Simulation summary

DFT-r2SCAN gives the (111) surface of Pb2TmSbO6 in C2/c a surface energy of 0.85 J/m2.
DFT-r2SCAN predicts that the (211) surface plane of AlNiTa4 in P4/nbm (spin polarization neglected) has a surface energy of 2.61 J/m2.
DFT-r2SCAN predicts that the (331) surface plane of CoFe in Fd-3m has a surface energy of 2.68 J/m2.
r²SCAN+D4 gives the (0001) surface plane of Bi3Te4 in R-3m a surface energy of 0.14 J/m2.
DFT-r2SCAN predicts that the (110) surface plane of Ga2InN3 in Cmc21 has a surface energy of 1.78 J/m2.
r²SCAN+rVV10 gives the (111) surface plane of AuN5O14 in P21/c a surface energy of 0.23 J/m2.
DFT-r2SCAN gives the (311) surface plane of cubic AlAs (remark: may be polar) a surface energy of 1.14 J/m2.
DFT-r2SCAN predicts that the (11-21) surface plane of Ru3YSi2 in P6/mmm has a surface energy of 1.89 J/m2.
DFT-r2SCAN predicts that the (10-10) surface plane of CaCu5-type Fe5Y in P6/mmm has a surface energy of 1.89 J/m2.
DFT-r2SCAN predicts that the (101) surface of Ti6ON2 in P42/mnm has a surface energy of 2.53 J/m2.
DFT-r2SCAN gives the (10-11) surface plane of Pd6NaSi4 in P-6m2 a surface energy of 1.13 J/m2.
DFT-r2SCAN gives the (114) surface plane of Al4PdTb2Ge2 in I4/mmm a surface energy of 1.11 J/m2.